Simulation summary

With transition-state theory on HSE06-D3(BJ)//r²SCAN+rVV10 with a ωB97M-V cluster correction, we obtain for the etch step (*Ge)2(*GeH)Si(OH) + H2O(g) + H2O(g) → (*Ge)(*GeH)Si(OH)2 + *GeH + H2O(g) (H2O breaking the Si-Ge back bond, with a second H2O as the proton's relay) on H/Si0.5Ge0.5(100)-(2×1) at a coverage of one H on each dimer atom (at the Si that starts bonded to O at 1.66, Ge at 2.39, Ge at 2.39 and Ge at 2.46 Å, whose 2.39 Å bond breaks, 1.22 nm² cell) (remark: r2SCAN+rVV10 missed its lab check on barriers; one random arrangement of the alloy) a log10 of the rate constant of crossing the barrier in s⁻¹ (from the adsorbed state, 25 °C) of -13.3, a log10 of the rate constant of crossing the barrier in s⁻¹ (from the adsorbed state, 250 °C) of -2.9 and a log10 of the rate constant of crossing the barrier in s⁻¹ (from the adsorbed state, 600 °C) of 2.6.
Calculations on the reaction Si-H* + HfCl4 → Si-HfCl3* + HCl (ligand exchange on a hydrogen-ended surface) on Si(110) with one H atom bonded to every first-layer Si atom (1.25 nm² cell) with transition-state theory on ωB97M-V//r²SCAN+rVV10 (remark: not checked against measurements) yield a log10 of the rate constant of crossing the barrier in s⁻¹ (from the adsorbed state, 300 °C) of -6.1 and a log10 of the rate constant of crossing the barrier in s⁻¹ (from the adsorbed state, 400 °C) of -3.2.
Calculations on the reaction SiH2Cl* → SiHCl* + H* (decomposition of an adsorbed fragment; the group's H moves to a surface Si atom that is three or more bonds from its site, and its Si atom bonds to a surface Si atom that is two bonds from its site) at the two atoms of one dimer (Si-SiH2Cl and Si-Cl) on otherwise clean Si(001)-2×1, with one P atom just under the site (2.36 nm² cell) with transition-state theory on rev-vdW-DF2//r²SCAN+rVV10 (remark: r2SCAN+rVV10 missed its lab check on barriers; a bare dimer is flat rather than buckled in some state; a spin crossing wasn't calculated; its electronic state is in doubt) yield a log10 of the rate constant of crossing the barrier in s⁻¹ (400 °C) of 6.4, a log10 of the rate constant of crossing the barrier in s⁻¹ (600 °C) of 7.9, a log10 of the rate constant of crossing the barrier in s⁻¹ (800 °C) of 8.8 and a log10 of the rate constant of crossing the barrier in s⁻¹ (1000 °C) of 9.5.
Calculations on the reaction O-H* + AlMe3 → O-AlMe2* + CH4 (first ligand exchange) on hydroxylated (-111) surface of monoclinic HfO2, bearing 2.3 terminal and 2.3 bridging OH groups per square nanometre (1.31 nm² cell) with transition-state theory on HSE06-D3(BJ)//r²SCAN+rVV10 (remark: r2SCAN+rVV10 missed its lab check on barriers) yield a log10 of the rate constant of crossing the barrier in s⁻¹ (from the adsorbed state, 100 °C) of 6.5, a log10 of the rate constant of crossing the barrier in s⁻¹ (from the adsorbed state, 200 °C) of 8.0, a log10 of the rate constant of crossing the barrier in s⁻¹ (from the adsorbed state, 300 °C) of 8.9 and a log10 of the rate constant of crossing the barrier in s⁻¹ (from the adsorbed state, 400 °C) of 9.6.
With transition-state theory on rev-vdW-DF2//r²SCAN+rVV10, we obtain for the reaction O-Mo(NMe2)3* → O-Mo(NMe2)(NMeCH2)* + HNMe2 (hydrogen transfer between ligands; following O-H* + Mo(NMe2)4 → O-Mo(NMe2)3* + HNMe2; the grafted Mo is bonded to one O of the surface) on hydroxylated α-cristobalite SiO2(101) with 4.9 single silanols per nm² (1.63 nm² cell) (remark: not checked against measurements; a spin crossing wasn't calculated) a log10 of the rate constant of crossing the barrier in s⁻¹ (100 °C) of -7.2, a log10 of the rate constant of crossing the barrier in s⁻¹ (200 °C) of -3.1, a log10 of the rate constant of crossing the barrier in s⁻¹ (300 °C) of -0.4 and a log10 of the rate constant of crossing the barrier in s⁻¹ (400 °C) of 1.5.
Calculations on the reaction Cl* + H* → HCl(g) (recombinative desorption) at neighbouring atoms of two dimers in one row (Ge-Cl and Ge-H) on otherwise clean Ge(001)-2x1 strained in plane by −3.0% (2.41 nm² cell) with transition-state theory on r²SCAN+rVV10 (remark: this method missed its lab check on barriers; a state with two lone dangling bonds may have a lower, spin-polarized form; the products lie above the transition state) yield a log10 of the rate constant of crossing the barrier in s⁻¹ (300 °C) of 1.8, a log10 of the rate constant of crossing the barrier in s⁻¹ (400 °C) of 3.4 and a log10 of the rate constant of crossing the barrier in s⁻¹ (500 °C) of 4.7.
Calculations on the reaction As (second layer) + Ge (top layer) → As (top layer) + Ge (second layer) (direct exchange between the top two layers; the two bonded atoms swap places directly, with no adatom or vacancy to help) on clean Ge(001)-(2×1) (2.56 nm² cell) with transition-state theory on RPBE//r²SCAN+rVV10 (remark: not checked against measurements) yield a log10 of the rate constant of crossing the barrier in s⁻¹ (300 °C) of 4.3, a log10 of the rate constant of crossing the barrier in s⁻¹ (400 °C) of 5.6 and a log10 of the rate constant of crossing the barrier in s⁻¹ (500 °C) of 6.6.
With transition-state theory on RPBE//r²SCAN+rVV10, we obtain for the reaction NH2* → NH* + H* (decomposition of an adsorbed fragment; the group's H moves to a surface C atom that is two bonds from its site) at two neighbouring top atoms (C-NH2 and bare C) on otherwise H-covered 4H-SiC(000-1) (0.98 nm² cell) (remark: r2SCAN+rVV10 missed its lab check on barriers) a log10 of the rate constant of crossing the barrier in s⁻¹ (1100 °C) of 9.5, a log10 of the rate constant of crossing the barrier in s⁻¹ (1350 °C) of 10.1 and a log10 of the rate constant of crossing the barrier in s⁻¹ (1600 °C) of 10.5.